Simulation summary

When a neutral germanium vacancy in Mg2Cu3Ge (space group R-3m) (24-atom supercell, elemental reference states) is calculated with DFT (PBEsol), the formation energy E_f is 1.61 eV.
When Ba2HfNbO6 (space group Fm-3m) is calculated with rMS-RPBEl, the atomic volume is 14.3 Å³/atom.
When Sn3Si11C2 (space group P3m1) is calculated with DFT (PBEsol), the E_f is 0.35 eV/atom.
When the (111) surface of Pd6Zn2B (space group Fm-3m) (9.1 Å film) is calculated with HSE06 hybrid DFT, the calculated band gap is 0.00 eV.
When FeNi5Pt (space group Imm2) is calculated with SevenNet-0 (machine-learned potential), the G_VRH is 66.97 GPa, the E_VRH is 183.5 GPa, the highest Γ-point phonon frequency of the simulation cell is 281.8 cm⁻¹, the formation energy referenced to the Immm phases of FeNi6 and FePt6 is 5.949 meV/atom, the Poisson's ratio from the Hill-averaged bulk and shear moduli is 0.370 and the polycrystalline P-wave velocity is 5.428 km s⁻¹.
We ran PET-MAD-S 1.6 (machine-learned potential) on TiNbAu (space group P4/nmm) (remark: without LO-TO splitting) and found that its highest optical phonon frequency at Γ is 229 cm⁻¹.
When a neutral Rh vacancy in Zr2MoRh (space group P4/mmm) (32-atom cell) is calculated with r2SCAN meta-GGA, the avg. 1NN radial relaxation around the defect (+ outward, − inward) is -0.022 Å and the displacement d_max of the most displaced host atom is 0.022 Å.
When the (001) Ti6CO2 surface (space group Pnnm) (8.9 Å thin film) is calculated with HSE06 hybrid DFT, the calculated band gap is 0.00 eV.
When a neutral gold vacancy (site 4 of 4) in Au4Ga3Sn3 (space group P3m1) (40-site supercell) is calculated with vdW-DF2, the electronic DOS in a window of about ±0.4 eV centered on the Fermi energy is 0.377 states/eV per atom.
When a neutral chromium vacancy in NbWCrN3 (space group Cm) (24-atom supercell, elemental reference states) is calculated with MACE-MPA-0 (machine-learned potential), the formation energy E_f is 0.59 eV.
When Ti4O5 (space group I4/m) is calculated with SG4, the electronic DOS in a window of about ±0.4 eV centered on the Fermi energy is 0.490 states/eV per atom.
We ran DFT-LDA on a substitutional iridium impurity at the tungsten site (site 2 of 2) in γ-tungsten trioxide (1 out of 8) (remark: doubtful: the moment doesn't fit the electron count, so bands are partly filled on this k-mesh) and found that its net magnetic moment of the simulation cell (spin only) is 2.334 μ_B and its highest spin moment of any atom is 0.895 μ_B.
We ran optB86b-vdW on the (11-20) LiAuH2 surface (space group R-3m) (11.0 Å thin film) (remark: doubtful: the k-points may have missed a band edge, or a crossing of bands) and found that its conduction band minimum below the vacuum level is 3.97 eV.
We ran HSE06 hybrid DFT on a substitutional iodine impurity at the sulfur site (site 4 of 4) in 8H-zinc sulfide (x_I = 12.5%) (remark: doubtful) and found that its net magnetic moment of the simulation cell (spin only) is 0.250 μ_B and its highest spin moment of any atom is 0.053 μ_B.
When Co2NiCu5 (space group Pmm2) is calculated with PBEsol+DMFT, the maximum long-time d-shell magnetic moment in the paramagnetic phase is 0.943 μ_B and the instantaneous d-shell moment (maximum over sites) is 1.636 μ_B.
When neutral antisite rhodium on the gold sublattice in Mg2RhAu4 (space group I4/mmm) (28-atom supercell, elemental reference states) is calculated with r2SCAN meta-GGA, the formation energy E_f is 0.90 eV.
We ran r2SCAN meta-GGA on a neutral gold vacancy (12-fold site) in CaAu6Ge2 (space group P4/mmm) (36-site supercell) and found that its avg. 1NN radial relaxation around the defect (+ outward, − inward) is -0.079 Å and its displacement d_max of the most displaced host atom is 0.124 Å.
We ran DFT (PBEsol) on a neutral tin vacancy in Sr3Ru4Sn4 (space group I-42m) (33-atom supercell, elemental reference states) and found that its formation energy E_f is 3.12 eV.
When a neutral niobium vacancy in NbV2Ga2 (space group C2/m) (30-site supercell) is calculated with HSE06 hybrid DFT, the electronic DOS in a window of about ±0.4 eV centered on the Fermi energy is 0.448 states/eV per atom.
We ran DFT (PBEsol) on the (11-20) Ru2CoNi surface (space group R-3m) (7.8 Å thin film) and found that its mean distance to the closest neighbouring atom is 2.450 Å, its height difference between the highest and lowest nuclei in the film is 6.219 Å and its shortest interatomic distance d_min is 2.399 Å.
When a two-dimensional structure of VSnPtSe6 (space group Cm) (2L) is calculated with rVV10, the energy of cleavage is 0.52 J/m2.
We ran r2SCAN meta-GGA on Mg2Zn4S5N (space group Pc) (dopants far apart) and found that its calculated widest DOS gap near the Fermi level E_F is 2.735 eV and its calculated energy gap between occupied and unoccupied states is 0.000 eV.
When the (11-20) Zr4ZnInC2 surface (space group P-6m2) (8.3 Å thin film) is calculated with r2SCAN+D3(BJ), the work function Φ is 3.02 eV.
When Zr4V8W4C7N (space group Fmm2) is calculated with DFT (PBEsol), the E_f is -0.42 eV/atom.